When MoC2 (No. 191) (at the lattice parameters of MoB2) is calculated with GGA-PBEsol, the density of states within about 0.2 eV of the Fermi energy is 0.683 states/eV per atom and the Fermi-surface average of vF is 6.112 10⁵ m/s.
When Cr (Im-3m) (-0.5% biaxial strain in the (001) plane) is calculated with OFR2, the density of states within about 0.2 eV of the Fermi energy is 0.650 states/eV per atom, the Fermi-surface average of vF is 5.491 10⁵ m/s, the strain energy Es is 1.063 meV/atom and the ⟨σ∥⟩ (tension positive) is -3.084 GPa.
We ran GGA-PBEsol on IrCuCdGa (No. 119) (at the lattice parameters of IrCuZnGa) and found that its density of states within about 0.2 eV of the Fermi energy is 0.312 states/eV per atom and its Fermi-surface average of vF is 7.318 10⁵ m/s.
When Mn4N (No. 221) (-0.8% uniaxial deformation along [111]) is calculated with GGA-PBEsol (remark: doubtful), the density of states within about 0.2 eV of the Fermi energy is 0.957 states/eV per atom, the spin polarization around the Fermi energy is 59.21 %, the largest local magnetic moment (spin contribution) is 3.032 μ_B, the strain energy Es is 0.735 meV/atom and the tension-positive uniaxial stress is -2.878 GPa. In the lab, unstrained Mn4N (Pm-3m) shows an ordered moment of 3.9 μB (for Mn, corner site, neutron diffraction).
When B3AlN3Sb (Pm) is calculated with optB88-vdW, the density of states within about 0.2 eV of the Fermi energy is 0.142 states/eV per atom.
We ran r2SCAN+D3(BJ) on Hf3S4SeTe (No. 156) (biaxial ε∥ = +1.6%, (0001) plane) and found that its density of states within about 0.2 eV of the Fermi energy is 0.191 states/eV per atom, its strain energy Es is 4.497 meV/atom and its ⟨σ∥⟩ (tension positive) is 2.123 GPa.
When Mg3Pt2Cd2 (R-3m) is calculated with LDA, the density of states within about 0.2 eV of the Fermi energy is 0.359 states/eV per atom.
When half-Heusler ErPdBi is calculated with GGA-PBEsol, the density of states within about 0.2 eV of the Fermi energy is 2.854 states/eV per atom, the Fermi-surface average of vF is 0.702 10⁵ m/s, the spin polarization around the Fermi energy is -90.68 % and the largest local magnetic moment (spin contribution) is 2.572 μ_B.
When Pd2Te3 (No. 166) is calculated with HSE, the density of states within about 0.2 eV of the Fermi energy is 0.461 states/eV per atom.
When CaInPb (No. 194) (under 2 GPa) is calculated with r2SCAN+SOC, the density of states within about 0.2 eV of the Fermi energy is 0.399 states/eV per atom.
We ran GGA-PBEsol on FeCo2Pt4Ni (No. 10) (biaxial ε∥ = +1%, (100) plane) and found that its density of states within about 0.2 eV of the Fermi energy is 1.160 states/eV per atom, its spin polarization around the Fermi energy is -58.07 %, its largest local magnetic moment (spin contribution) is 2.894 μ_B, its strain energy Es is 3.244 meV/atom and its ⟨σ∥⟩ (tension positive) is 3.917 GPa.
When BaCrSe3 (No. 221) (at the lattice parameters of BaMoSe3) is calculated with GGA-PBEsol, the density of states within about 0.2 eV of the Fermi energy is 1.056 states/eV per atom, the spin polarization around the Fermi energy is 70.14 %, the shear modulus (VRH average) is 8.82 GPa, the VRH Young's modulus is 25.05 GPa, the elastic stiffness coefficient c11 is 57.21 GPa and the elastic stiffness coefficient c12 is 48.94 GPa.